First-principles data

| Formula | Case | Functional | Remark | Result |
|---|---|---|---|---|
| bare Ir(111) | ordered monolayer of the alkyne C8H6 (R-C≡CH → RCC* + ½ H2, R = phenyl), 3.93 molecules per nm², 2 per cell | BEEF-vdW on rev-vdW-DF2 geometries | this kind of calculation missed its lab check; such changes were mostly too negative | ΔΦ -2.16 eV |
| bare Al(111) | ordered monolayer of the alcohol C8H18O (R-OH → RO* + ½ H2, R = octyl), 4.84 molecules per nm², 1 per cell | r2SCAN+rVV10 on rev-vdW-DF2 geometries | this kind of calculation missed its lab check; such changes were mostly too negative; a thicker slab binds a little more weakly | ΔΦ -2.36 eV |
| bare monoclinic ZrO₂(1̄11) substrate | ordered monolayer of the amine C6H7N (R-NH2 → RNH2*, R = phenyl), 2.25 molecules per nm², 1 per cell | optB88-vdW on rev-vdW-DF2 geometries | this kind of calculation missed its lab check; such changes were mostly too negative | ΔWF upon coating (vacuum-level offset, band bending not included) -1.14 eV |
| pristine Pt(111) | ordered monolayer of the thiol C11H24OS (R-SH → RS* + ½ H2, R = 11-hydroxyundecyl), 4.28 molecules per nm², 2 per cell | optB88-vdW on rev-vdW-DF2 geometries | this kind of calculation missed its lab check; such changes were mostly too negative; noisy by about 0.05 eV | ΔΦ -2.19 eV |
| pristine W(110) | ordered monolayer of the phosphonic acid C6H2F5O3P (R-PO(OH)2 → RPO3H* + ½ H2, R = pentafluorophenyl), 3.54 molecules per nm², 2 per cell | BEEF-vdW on rev-vdW-DF2 geometries | this kind of calculation missed its lab check; such changes were mostly too negative | ΔΦ -1.03 eV |